{"formula": "InAlP2 (space group P-4m2) in which C replaces 6.25% of the In atoms (6.8×10²⁰ cm⁻³)", "case": "ordered alloy host, neutral dopants in a periodic supercell, lattice fixed at undoped r2SCAN values, C_s site, without spin-orbit coupling", "xc": "TASK on r2SCAN geometries", "remark": "not checked against measurements; another form is close in energy, and other methods may prefer it", "calculated mean energy of the second-lowest majority-spin in-gap impurity band relative to the VBM [eV]": 2.27, "calculated E_min − E_VBM of the second-lowest majority-spin impurity band in the gap [eV]": 2.05, "calculated upper band edge of the second-lowest majority-spin defect band in the gap, relative to the valence band top [eV]": 2.35, "occupation of the second-lowest majority-spin in-gap impurity band [%]": 0.0, "C character of the second-lowest majority-spin impurity band in the band gap [%]": 15, "site-projected weight on the neighbors of C (second in-gap impurity band from the bottom, majority spin) [%]": 32}